Calculated properties

We ran PBE on Y2TaNbO8 (P1) (1 + 1 superlattice) and found that its ΔE_f is -3.1 eV per atom. When PtAu₄ (R3̄m) is calculated with PBE (remark: doubtful: it includes the strain energy of another functional's geometry), the ΔE_f is 0.0 eV per atom.